DFT results

Calculations on hexagonal CdRbP in P63/mmc, No. 194 with PET-OMAD-S (machine-learned potential) yield a bulk modulus of 31 GPa.

Calculations on tetragonal CuRu2Mo3 in P4/mmm, No. 123 with DFT-r2SCAN yield a resistivity at 300 K of 20 μΩ cm.

With DFT-PBEsol, we obtain for triclinic NiK4Sb2S8 in P-1, No. 2 a shear modulus (Hill average) of 6.06 GPa, a Young's modulus (Hill average) of 15.73 GPa, a Poisson's ratio (Hill average) of 0.298, a longitudinal speed of sound in a polycrystal of 2.721 km/s and a transverse speed of sound in a polycrystal of 1.459 km/s.

With DFT-PBEsol, we obtain for RbKAuP in P21/m a volume of 29 Å³/atom.

Calculations on ZnNbPt2 in P4/mmm with PET-OMAD-S (machine-learned potential) yield a formation energy of -0.6 eV/atom.

With rMS-RPBEl, we obtain for MgHfNi4 in F-43m a volume of 13 Å³/atom.

With OFR2, we obtain for tetragonal Al2AuBaGe in I4mm, No. 107 a volume of 22 Å³/atom.

With DFT-HSE06, we obtain for Al3BNP3 in Cm (at 6 GPa) a volume of 15 Å³/atom.

With PBEsol+D3, we obtain for monoclinic Tl2RbKO2 in Cm, No. 8 (-2.4% (010) biaxial strain) an energy relative to the unstrained cell of 4.491 meV/atom and a mean in-plane stress, positive in tension of -1.306 GPa.

With rSCAN, we obtain for tetragonal CoFeSrSi2 in I-4m2, No. 119 (remark: doubtful: it includes the strain energy of another functional's geometry) a formation energy of -0.3 eV/atom.

With DFT-PBEsol, we obtain for hexagonal Al2Cu4TiHf in P-6m2, No. 187 a bulk modulus of 145 GPa.

With DFT-HSE06, we obtain for tetragonal HgAg2SiTe4 in I-42m, No. 121 a density of 6.257 g/cm³, a mean distance to the nearest neighbour of 2.640 Å, a lattice constant a of 6.300 Å, a lattice constant c of 12.77 Å and a mean distance from Ag to its 4 nearest neighbours of 2.785 Å.